Simulation summary

TiIrO4 (P-421m), neutral Ir vacancy, 24-atom cell by r2SCAN -> mean outward relaxation of the nearest neighbours around the defect 0.113 angstrom, maximum atomic displacement in the host lattice 0.194 angstrom